Formula & Symmetry & System & Functional & Remark & Average nearest-neighbor outward relaxation at the defect site [Å] & Maximum host-atom displacement [Å] \\
\hline
Mg2CdZn3O6 & Pm & neutral V(Zn) defect (site 3 of 3), 24-atom host supercell & r2SCAN & - & 0.228 & 0.297 \\
Nb4WSe10 & Cm & neutral Se vacancy (site 3 of 10), 45-atom cell & r2SCAN+rVV10 & - & 0.037 & 0.141 \\
FeB2O4 & C2/c & neutral V(O) defect (4-fold site), 28-atom host supercell & HSE06 & not the ground state & 0.228 & 0.257 \\
In5AlAs6 & C2 & neutral As(In) defect (site 4 of 5), 36-atom host supercell & r2SCAN & - & -0.009 & 0.020 \\
Ca2ZnO3 & Immm & neutral O vacancy (site 1 of 2), 30-atom cell & HSE06 & - & 0.021 & 0.253 \\
HfSe & P6_3/mmc & neutral V(Hf) defect, 36-atom host supercell & r2SCAN & - & -0.086 & 0.122 \\
MoNi8 & I4/mmm & neutral V(Ni) defect (next to 2 Mo and 10 Ni), 27-atom host supercell & r2SCAN & - & -0.024 & 0.039 \\
In2Ga4P3As3 & P1 & neutral As(In) defect (next to 2 As and 2 P), 24-atom host supercell & r2SCAN & - & -0.011 & 0.225 \\
InGa5P6 & Pmm2 & neutral V(P) defect (site 1 of 4), 24-atom host supercell & PBEsol & - & -0.166 & 0.334 \\
TiGeO4 & Cm & neutral V(O) defect (site 5 of 8), 36-atom host supercell & HSE06 & - & -0.018 & 0.560 \\
Pb7S3Se4 & C2/m & neutral Se-on-S antisite (site 2 of 2), 28-atom cell & r2SCAN & - & 0.055 & 0.064 \\
In4Al4P3As5 & Cm & neutral P-on-As antisite (site 2 of 5), 32-atom cell & r2SCAN & - & -0.060 & 0.063 \\
Ti3CrPt12 & P4/mmm & neutral V(Ti) defect (site 1 of 2), 32-atom host supercell & r2SCAN & - & -0.012 & 0.177 \\
HfTa2Si2 & P4/mbm & neutral Si vacancy, 40-atom cell & r2SCAN & - & -0.007 & 0.180 \\
BaRhPt2Ga4 & R-3m & neutral Rh vacancy, 32-atom cell & r2SCAN & - & -0.060 & 0.134 \\
CrNi2 & I4/mmm & neutral V(Cr) defect, 27-atom host supercell & r2SCAN & - & -0.007 & 0.035 \\
ScInAlN3 & P3m1 & neutral Al vacancy (site 1 of 2), 36-atom cell & PBEsol & - & 0.559 & 0.681 \\
Sr2Au3Bi & Fmmm & neutral V(Bi) defect, 36-atom host supercell & r2SCAN & - & -0.091 & 0.136 \\
MgY2ScC & P4/mmm & neutral Mg(Sc) defect, 40-atom host supercell & r2SCAN & - & 0.036 & 0.057 \\
Ni7Sn & Fm-3m & neutral V(Ni) defect (next to 12 Ni), 32-atom host supercell & r2SCAN & - & 0.005 & 0.005 \\
ordered Mg0.25Cd0.25Zn0.5O & R3m & neutral V(Cd) defect, 32-atom host supercell & r2SCAN & - & 0.117 & 0.125 \\
Sc2PdCu & Fm-3m & neutral V(Pd) defect, 32-atom host supercell & r2SCAN & - & -0.054 & 0.054 \\
Ba2Ag4Sn3Bi & P-4m2 & neutral Bi(Ag) defect (site 2 of 3), 30-atom host supercell & r2SCAN & - & 0.203 & 0.206 \\
RbAg2FeV2O8 & P-3 & neutral vanadium-on-silver antisite defect, 42-atom host supercell & r2SCAN & not the ground state & -0.401 & 0.433 \\
CaZn2AlSi & I-4m2 & neutral Zn-on-Al antisite, 25-atom cell & r2SCAN & - & -0.012 & 0.025 \\
ZrPd14Bi & P4/mmm & neutral Bi(Pd) defect (site 2 of 5), 32-atom host supercell & r2SCAN & - & 0.035 & 0.050 \\
ordered Ba0.25Sr0.5Ca0.25Se & P2/m & neutral Ca(Ba) defect, 32-atom host supercell & r2SCAN & - & -0.144 & 0.150 \\
Cd5HgTe6 & R3 & neutral Cd vacancy (site 1 of 3), 24-atom cell & r2SCAN & - & -0.195 & 0.234 \\
La2Rh2Au & P4/mbm & neutral La-on-Au antisite, 30-atom cell & r2SCAN & - & -0.111 & 0.237 \\
MoPt2Si3 & Pmc2_1 & neutral Pt(Si) defect (next to 2 Mo, 4 Pt and 2 Si), 24-atom host supercell & r2SCAN & - & 0.082 & 0.268 \\
ordered CdS0.5Te0.5 & Cm & neutral V(Cd) defect (site 2 of 4), 32-atom host supercell & r2SCAN & - & -0.287 & 0.449 \\
V3NiO8 & C2 & neutral v(O) defect (site 1 of 4), 24-atom host supercell & PBEsol & - & -0.311 & 0.778 \\